Simulation summary

| crystal | space group | system | theory | remark | result |
|---|---|---|---|---|---|
| dissociation of adsorbed Al(C₂H₅)Cl₂ into adsorbed AlCl₂ and C₂H₅ on the Al-terminated Ni₂Al₃(101̄1) surface | - | - | rev-vdW-DF2 | this method missed its lab check | activation barrier relative to the adsorbed reactant 0.86 eV; energy of the activated complex relative to the reactant in the gas phase -1.55 eV |
| free-standing 6-cation-layer (0001) slab of hexagonal P-3m1 La₂O₃ | - | hkl referred to a 3.9×3.9×6.1 Å cell, p(2×2) surface cell, clean surfaces, 1 Y substituting La per 53 Å², dopants at the film centre | r²SCAN on r²SCAN+rVV10 geometries | not checked against measurements | solution energy (taking up bixbyite Y2O3 and giving off hexagonal La2O3) 0.380 eV per Y; absolute value of the change in the vacuum potential jump on dopant incorporation 0.12 eV |
| first transition structure for scission of the W-O bond of WO₂(OH)-OWO₂OH, a molecular model of WO₃, by the F⁻ ion in water | - | 2 further explicit waters, etchant at 1 mol/L, a path on which the metal first binds the new group; at this point: W-F forms | ωB97M-V/SMD//B3LYP-D4 | - | W(central)–O(leaving) Wiberg index 0.94; central W atomic charge (IAO) 2.11 e; intrinsic atomic orbital (IAO) charge of the departing oxygen -0.82 e; Wiberg bond index of the forming W–F bond 0.06 |
| all-amorphous Al₂O₃-on-InGaZn₄O₇ stack | - | Al atom (bonded to 5 O at 1.80 to 1.98 Å; 2.0 Å from the defect's centre; at the interface) at an O vacancy (charge +2; 0.1 Å into the amorphous Al2O3 from the interface) in a stack | PBEsol ΔSCF on HSE06 geometries | atoms' shifts narrowly missed their lab check; one small model of the interface; includes a wider rearrangement of the stack; the frozen core made Al's shifts 12% off in test molecules | ΔBE(Al 2p) vs. the interior mean of defect-free amorphous Al₂O₃ 0.88 eV; initial-state contribution to the Al 2p core-level shift relative to the mean line position inside defect-free amorphous Al₂O₃ 1.22 eV; final-state contribution to the Al 2p core-level shift relative to the mean line inside defect-free amorphous Al₂O₃ -0.34 eV |
| CHCHCCHCH₂CHC/Pt(111) | - | - | r²SCAN+rVV10//rev-vdW-DF2 | the same calculation in rev-vdW-DF2 missed its lab check | E_f (vs. CH₄(g), H₂(g)) 6.62 eV |
| zinc-blende Si₀.₅Ge₀.₅ | F4̄3m, No. 216 | nearest-neighbor Oᵢ–P_Ge pair, an ordered alloy, charge -1, C2v symmetry, local vibrational mode: the highest of 8, an asymmetric Si-O-Si stretch | DFT (r2SCAN) | - | isotopic shift in harmonic frequency when the defect's ¹⁶O is replaced by ¹⁸O -32.7 cm⁻¹ |
| organosilicate glass (SiCOH) with one methyl group to three Si (modelled as Si30C10O55H30) | - | reaction Si-O + H2S → Si-SH + H-O of one molecule with one Si-O bond, at one 1.62 Å bond picked for a low transition state, with the attacked Si bonded to 4 O, and the leaving O to 2 Si at an angle of 122° to the bond | r²SCAN+rVV10 | the glass is a bond-switching model | ZPE(pre-reaction complex) − ZPE(free molecule) − ZPE(empty glass) 0.04 eV; change in zero-point energy from the isolated gas molecule and empty glass to the transition state -0.02 eV; ΔE_ZPE for the reaction (starting from the free gas and the empty glass) 0.13 eV |
| OH-terminated amorphous InGaZnO₄ (6.9 OH nm⁻²) | - | band of the C-H stretch of CH bonded to two C and O (one mode per cell) at the reacting site after the step O-AlMe(OiPr)* + H2O → O-Al(OH)(OiPr)* + CH4 (earlier: AlMe2(OiPr) monomer binds at O-H and loses Me as CH4), in-plane cell area of 1.2 nm² | DFT (PBEsol) | such values missed their lab check in r2SCAN+rVV10; one small patch, and a learned potential made the glass; the product may have lower forms | ω_harm 2947 cm⁻¹ |
| α-Al2O3 | R-3c | C on O's site next to Ge on Al's site, charge 0, spin 1/2, about C1 symmetry | PBEsol on HSE06 geometries | - | net spin magnetization summed over all Al sites 0.08 electrons; net spin magnetization summed over all C sites 0.70 electrons; net spin magnetization summed over all Ge sites 0.01 electrons; net spin magnetization summed over all O sites 0.20 electrons |
| Cl on O's site in amorphous In-Ga oxide (In:Ga = 1:1) | - | at an O site originally bonded to Ga at 1.83 Å, In at 2.09 Å, In at 2.10 Å | DD-PBE0 | a learned potential made the glass; not checked against measurements; one site in one model; includes a lasting rearrangement of the glass | energy of the oxygen vacancy filling reaction with half a molecule of Cl₂ (defect charge 0 unfilled and +1 filled, Fermi level at the conduction band minimum, negative if favoured) -2.16 eV; energy of the oxygen vacancy filling reaction with half a molecule of Cl₂ (defect charge +2 unfilled and +1 filled, Fermi level at the conduction band minimum, negative if favoured) -2.32 eV |
| vapor-phase ligand metathesis of RuOF₄ with Al(C₂H₅)₃ giving RuO(C₂H₅)F₃ and Al(C₂H₅)₂F | - | - | ωB97M-V//ωB97X-D3(BJ) (ωB97X-V for some structures) | - | Eckart tunneling correction factor for the highest transition state at 100 °C 1; Eckart tunneling correction factor for the highest transition state at 200 °C 1; Eckart tunneling correction factor for the highest transition state at 300 °C 1; Eckart tunneling correction factor for the highest transition state at 400 °C 1 |
| acid hydrolysis of the Si–O bond in the low-k organosilicate cluster model Si(CH₃)₃-OH by aqueous H₃O⁺ | - | direct mechanism with no adduct intermediate, 3 additional explicit waters, etchant concentration 1 mol/L | DLPNO-CCSD(T)/CBS//B3LYP-D4 plus ωB97M-V/SMD solvation | this method missed its lab check; the change with temperature is unreliable; a lower path may exist; probably too high, as the hydronium must stay beside the bond | common logarithm of the transition-state theory (TST) rate per bond per second in 1 molar etchant at 80 °C 1.2; common logarithm of the transition-state theory (TST) rate per bond per second in 1 molar etchant at 160 °C 2.1 |
| NbSi₂ | P6₂22, No. 180 | self-supporting film (orientation (0001), thickness 1.32 nm), 6-layer slab at 300 K, current in the [101̄0] direction | PBEsol on rescaled r²SCAN geometries | not checked against measurements | ballistic conductance per unit width at E − EF = -0.2 eV 7.83 G₀/nm; ballistic conductance per unit width at E − EF = -0.1 eV 8.26 G₀/nm; ballistic conductance per unit width at E − EF = +0.1 eV 7.52 G₀/nm; ballistic conductance per unit width at E − EF = +0.2 eV 7.67 G₀/nm |
| the reaction BHBr2* → BBr2* + H* on Mo(111) | - | - | rev-vdW-DF2 | not checked against measurements | reaction energy with each species adsorbed separately 0.41 eV |
| diffusion of the interstitial N in bulk RhAl | - | - | DFT (PBEsol) | the same calculation in r2SCAN missed its lab check | migration energy barrier 0.12 eV |
| interstitial oxygen in amorphous indium gallium zinc oxide (In:Ga:Zn = 1:4:1) | - | site hosting a peroxo group at defect charge 0, one O having Ga and In neighbors at 1.94 and 2.22 Å respectively, its partner two Ga at 1.93 and 2.27 Å | hybrid DFT (HSE06) | a learned potential made the glass; not checked against measurements, and a related check on crystals missed; one site in one model | trap level Et − Ev (0/2−) 1.41 eV |
| SiHI₂ on the Si-terminated tetragonal MoSi₂(112) surface at an initial Br coverage of 6.5 atoms/nm² | - | in-plane cell area 1.24 nm² | RPBE//rev-vdW-DF2 | the same calculation in rev-vdW-DF2 missed its lab check on clean surfaces; the surface itself rearranges; the layer rearranges into a higher form than its reference, and a lower one may exist; an adsorbed state may be short-lived; the layer has a lower arrangement that the search missed | adsorption energy difference from the bare surface (positive if weaker) 1.92 eV |
| gas-phase protolytic ligand exchange between TaI₅ and (CH₃)₃CNH₂ forming Ta((CH₃)₃CNH)I4 and HI | - | - | PW6B95-D3(BJ)//ωB97X-D3(BJ) | the same calculation in ωB97M-V missed its lab check on transition metals' reaction enthalpies | molar reaction enthalpy ΔrH at T = 298 K 7.4 kJ mol⁻¹ |
| gas-phase addition Mo((CH3)3CN)2Cl2 + BH3 → MoH(BH2NC(CH3)3)((CH3)3CN)Cl2 | - | - | ωB97M-V//ωB97X-D3(BJ) | not checked against measurements; a species has a lower, rearranged form | molar reaction enthalpy ΔrH at T = 298 K -100.8 kJ mol⁻¹; reaction Gibbs free energy (T = 100 °C, p = 1 bar) -42.2 kJ mol⁻¹; reaction Gibbs free energy (T = 200 °C, p = 1 bar) -26.6 kJ mol⁻¹; reaction Gibbs free energy (T = 300 °C, p = 1 bar) -11.1 kJ mol⁻¹; reaction Gibbs free energy (T = 400 °C, p = 1 bar) 4.3 kJ mol⁻¹ |
| AlTi | P4/mmm, No. 123 | randomly located nitrogen interstitial defects (N_i), c = 5.9/100 per lattice site | DFT (PBEsol) | - | calculated density 3.97 g/cm³; volume change relative to the perfect crystal with the same number of lattice sites (uncertainty at least 0.5 percentage points) 1.3 % |
| oxygen-deficient ferroelectric o-phase Hf₀.₅Zr₀.₅O₂ (Pca2_1), uncompensated, O-site vacancy fraction 3.12% | - | (001) film, -2% biaxial strain, Hf₁₆Zr₁₆O₆₂ SQS cell, single domain, axis 1 = long axis, axis 3 ∥ P (fluorite reference) | DFT (PBEsol) | not checked against measurements | d33,f (clamped film, out-of-plane) -3.21 pm/V |
| gas-phase protolysis MoCp2Cl2 + HCOOH → Mo(HCOO)CpCl2 + CpH | - | - | ωB97X-D3(BJ) | - | length of the newly formed Mo–O bond in the first product 2.15 Å; MBO(Mo–O) for the new bond in the first product 1.10; Hirshfeld stockholder charge on the first product's molybdenum atom 0.61 e; length of the newly formed H–C bond in the second product 1.11 Å; Mayer's bond order for the new hydrogen-carbon bond in the second-listed product 0.92 |
| W(110) clean surface | - | reaction F* + H* → HF (ligand's removal by adsorbed hydrogen; following HF → F* + H*), A = 1.13 nm² per surface cell | RPBE//r²SCAN+rVV10 | not checked against measurements | activation energy barrier (Ea) 1.55 eV; activation energy of the reverse reaction starting from the adsorbed products 0.13 eV; overall energy barrier including desorption (largest rise from any state to a later one) 1.55 eV |
| amorphous oxide of In and Ga in the atomic ratio 3:1 | - | O atom (neighbours Ga at 1.89 Å (which has 4 O), Ga at 1.93 Å (4 O), In at 2.30 Å (6 O), In at 2.32 Å (5 O)), quenched structure 6, no defects | DFT (r2SCAN) | not checked against measurements; a learned potential made the glass | initial-state O 1s core-level shift (CLS) from the mean O binding energy in the defect-free film 0.80 eV |